Simulation summary

PET-MAD-S 1.6 (machine-learned potential) gives YAlN<sub>2</sub> [R-3m] (remark: without LO-TO splitting) a top optical phonon of 673 cm⁻¹.